Simulation summary

compound, space group, system, functional, remark, energy of CO2's fragments side by side in RPBE [eV]
(10-11) Zr2ZnAl3 surface, R-3m, -, RPBE, "on the Zr side of (10−11), C next to Zr, O to Al and Zr", -2.72
(10-2) FeCo6Ga3 surface, P21/m, -, RPBE, "on (10−2), C next to Fe, O to Co, Fe and Ga", 0.01
(110) chalcopyrite silver gallium telluride surface, -, -, RPBE, "on (110), C nearest to Ga, O to Ga and Te", 2.02
KMo3Se3, P63/m, (10-10) surface, RPBE, "on (10−10), C nearest to K, O to K and Se", 2.71
ZrZnAl2, P4/mmm, (111) surface, RPBE, "on (111), C next to Al, O to Al and Zr", -0.90
Ce2CoCuGe4, Amm2, (113) surface, RPBE, "on the Co side of (113), C next to Ce and Co, O to Ce, Co and Ge", -0.40
(10-1) Sm2GaGe surface, P21/m, -, RPBE, "on (10−1), next to Sm", -1.67
InSbSe, Pbam, (100) surface, RPBE, "on (100), C nearest to In, O to In and Sb", 1.87
(010) AgGe2Te3 surface, P-1, -, RPBE, "on (010), nearest to Ag and Ge", 2.21
(0001) Ca2Hg7 surface, P-3m1, -, RPBE, "on (0001), C nearest to Hg, O to Ca and Hg", 1.91
(11-20) PtSeS surface, P3m1, -, RPBE, "on (11−20), C next to Pt, O to S", 0.83
CeZn2Al2, I4/mmm, (112) surface, RPBE, "on (112), next to Al and Ce", -0.70
(100) BaPtGe3 surface, I4mm, -, RPBE, "on (100), C nearest to Ge, O to Ba and Ge", -0.01